DFT results

We ran r2SCAN meta-GGA on Mg₄SeTe₃ in P3m1 (-1.5% (0001) biaxial strain) and found that its computed smallest valence-to-conduction band gap at the same k-point is 2.707 eV.